Calculated properties

## NaLaCu2P2 in P-3m1
r2SCAN results
calculated density: 5.09 g/cm3
energy above the convex hull of competing phases: -12 meV/atom
E$_{coh}$: 4.09 eV per atom
density of states at the Fermi energy: 0.11 per eV per atom

## Mn$_2$O(PO$_4$) in C2/c
r²SCAN+U results
calculated density: 3.97 g/cm3
energy above the convex hull of competing phases: 21 meV/atom

## CuVF$_7$ in C2/m
r²SCAN+U results
calculated density: 3.38 g/cm3

## RbLi6IrO6 in R-3m
r2SCAN results
calculated density: 4.95 g/cm3
energy above the convex hull of competing phases: 4 meV/atom
E$_{coh}$: 4.20 eV per atom

## 4H-CdI$_2$
r²SCAN+D4 results
calculated density: 5.53 g/cm3
energy above the convex hull of competing phases: -80 meV/atom
expt.: density 5.67 g/cm³

## GdMg$_8$Ag in C2/m
r2SCAN results
calculated density: 3.34 g/cm3
energy above the convex hull of competing phases: 41 meV/atom
E$_{coh}$: 2.11 eV per atom
density of states at the Fermi energy: 0.40 per eV per atom

## BaAl$_2$Si$_2$ in P4/nmm
r2SCAN results
calculated density: 3.73 g/cm3
energy above the convex hull of competing phases: 115 meV/atom
E$_{coh}$: 3.97 eV per atom
density of states at the Fermi energy: 0.35 per eV per atom

## Sb$_2$N$_2$Se$_3$F$_{12}$ in P1
r²SCAN+D4 results
calculated density: 4.02 g/cm3
energy above the convex hull of competing phases: 147 meV/atom